Simulation summary

Na2SrPbBr6 (R3) by LDA -> ΔE$_{f}$ -1.78 eV/atom
BN (P$\bar{6}$m2), -4.5% strain along [1$\bar{1}$00], no Poisson relaxation by r2SCAN+rVV10 -> nearest-neighbor distance averaged over all atoms 1.395 Å, minimum distance from B to its nearest neighbors 1.395 Å, largest B–ligand distance in the first coordination shell 1.419 Å